First-principles data

r²SCAN+rVV10 gives PtSCl$_{2}$ (P-1, no. 2) (remark: doubtful: two programs disagree under rev-vdW-DF2) a V/N of 23 Å³/atom.

PET-OMAD-S (machine-learned potential) predicts that Au$_{3}$InSbBi (P2$_{1}$/m, no. 11) (remark: doubtful: it relaxed to a cell whose proportions differ from the given one's by over 8%) has a V/N of 22 Å³/atom.

r²SCAN+D3(BJ) predicts that SrMg$_{2}$I$_{6}$ (C2/m, no. 12) has a V/N of 38 Å³/atom.

r2SCAN meta-GGA gives NiCu$_{2}$Sn$_{4}$ (R-3m, no. 166) a V/N of 19 Å³/atom.

DFT (PBEsol) predicts that MgLaCu$_{2}$ (P6$_{3}$/mmc, no. 194) has a V/N of 20 Å³/atom.

PET-MAD-S 1.6+D3(BJ) (machine-learned potential) predicts that ScCl2Br (C2/m) has a V/N of 27 Å³/atom.

SOGGA predicts that V$_{6}$IrAu (Pm-3, no. 200) has a V/N of 13 Å³/atom.

MACE-MPA-0 (machine-learned potential) predicts that Ti$_{2}$RuNi$_{2}$Al$_{5}$ (P4/mmm, no. 123) has a V/N of 14 Å³/atom.